Simulation summary

[transition-state theory on r2SCAN+rVV10] amorphous SiOCN (hydrogen content 11 at.%, cell composition Si40O40N18C10H14), one HF molecule (remark: not checked against measurements; the glass is a bond-switching model; may hold only below about 10^0 Pa; for the intact gas, which may also react with the glass; uncertain by an order of magnitude or more; a real film may be far more permeable; in some cells one of the path's saddles is unconfirmed, so the barrier may be too low, or the gas only turns or shifts at the saddle): log10 of the permeability in mol/(m s Pa) (dilute gas, 25 °C, median over 5 cells) = -10.6
[transition-state theory on r2SCAN+rVV10] amorphous SiO2, one CO2 molecule (remark: not checked against measurements; a learned potential made the glass; uncertain by an order of magnitude or more; a real film may be far more permeable): log10 of the permeability in mol/(m s Pa) (dilute gas, 200 °C, median over 5 cells) = -22.4, log10 of the permeability in mol/(m s Pa) (dilute gas, 400 °C, median over 5 cells) = -20.5, log10 of the permeability in mol/(m s Pa) (dilute gas, 900 °C, median over 5 cells) = -18.3
[transition-state theory on r2SCAN on r2SCAN+rVV10 geometries] carbon-doped oxide (SiCOH) with two CH3 for every three Si (amorphous Si27C18O45H54 model), one N2 molecule (remark: not checked against measurements; the glass is a bond-switching model; uncertain by an order of magnitude or more; a real film may be far more permeable; in some cells the top is approximate, as no saddle converged, or the gas only turns or shifts at the saddle, or what the saddle joins is unconfirmed, or one of the path's saddles is unconfirmed, so the barrier may be too low): log10 of the permeability in mol/(m s Pa) (dilute gas, 25 °C, median over 5 cells) = -21.1, log10 of the permeability in mol/(m s Pa) (dilute gas, 200 °C, median over 5 cells) = -18.6, log10 of the permeability in mol/(m s Pa) (dilute gas, 400 °C, median over 5 cells) = -17.2
[transition-state theory on r2SCAN on r2SCAN+rVV10 geometries] a-Si:H supercell of composition H12Si108 (hydrogen atomic fraction 10%), one HCl molecule (remark: not checked against measurements; a learned potential made the glass; for the intact gas, which may also react with the glass; may be too low, as a cell with no path isn't counted; uncertain by an order of magnitude or more; a real film may be far more permeable): log10 of the permeability in mol/(m s Pa) (dilute gas, 25 °C, median over 2 cells) = -61.4, log10 of the permeability in mol/(m s Pa) (dilute gas, 200 °C, median over 2 cells) = -44.5, log10 of the permeability in mol/(m s Pa) (dilute gas, 400 °C, median over 2 cells) = -35.9
[transition-state theory on r2SCAN+rVV10] amorphous Si4O5N2, one triplet O2 molecule, at one cell's bottleneck, in a ring of 8 Si, 3 N and 5 O atoms, centred 1.96 Å from the nearest atom of the undisturbed glass, closest contact O to O 2.42 Å (remark: not checked against measurements; a learned potential made the glass; the search can miss sites where the gas takes an electron or reacts; uncertain by an order of magnitude or more; a real film may be far more permeable): log10 of the permeability in mol/(m s Pa) (that cell's, dilute gas, 25 °C) = -29.0, log10 of the permeability in mol/(m s Pa) (that cell's, dilute gas, 200 °C) = -23.9, log10 of the permeability in mol/(m s Pa) (that cell's, dilute gas, 400 °C) = -21.2, log10 of the permeability in mol/(m s Pa) (that cell's, dilute gas, 900 °C) = -18.4
[transition-state theory on r2SCAN+rVV10] a-SiC:H (42 at.% H, Si40C44H60), one CO molecule (remark: not checked against measurements; the glass is a bond-switching model; for the intact gas, which may also react with the glass; uncertain by an order of magnitude or more; a real film may be far more permeable; in some cells a lower path may be missing): log10 of the permeability in mol/(m s Pa) (dilute gas, 25 °C, median over 5 cells) = -45.9, log10 of the permeability in mol/(m s Pa) (dilute gas, 200 °C, median over 5 cells) = -34.7, log10 of the permeability in mol/(m s Pa) (dilute gas, 400 °C, median over 5 cells) = -29.0
[transition-state theory on PBE0-D3(BJ) on r2SCAN+rVV10 geometries] B/P co-doped amorphous silica (3 B and 2 P per 14 Si, Si28B6P4O75 supercell), one NO molecule (remark: not checked against measurements; the glass is a bond-switching model; the search can miss sites where the gas takes an electron or reacts; uncertain by an order of magnitude or more; a real film may be far more permeable): log10 of the permeability in mol/(m s Pa) (dilute gas, 25 °C, median over 5 cells) = -27.5, log10 of the permeability in mol/(m s Pa) (dilute gas, 200 °C, median over 5 cells) = -22.9, log10 of the permeability in mol/(m s Pa) (dilute gas, 400 °C, median over 5 cells) = -20.5, log10 of the permeability in mol/(m s Pa) (dilute gas, 900 °C, median over 5 cells) = -17.9
[transition-state theory on r2SCAN+rVV10] HfSiO4 glass, one H2 molecule, at one cell's bottleneck, in a ring of 4 Hf, 2 Si and 6 O atoms, centred 2 Å from the nearest atom of the undisturbed glass, closest contact H to O 2.10 Å (remark: not checked against measurements; a learned potential made the glass; uncertain by an order of magnitude or more; a real film may be far more permeable): log10 of the permeability in mol/(m s Pa) (that cell's, dilute gas, 25 °C) = -21.5, log10 of the permeability in mol/(m s Pa) (that cell's, dilute gas, 200 °C) = -18.4, log10 of the permeability in mol/(m s Pa) (that cell's, dilute gas, 400 °C) = -16.8, log10 of the permeability in mol/(m s Pa) (that cell's, dilute gas, 900 °C) = -15.0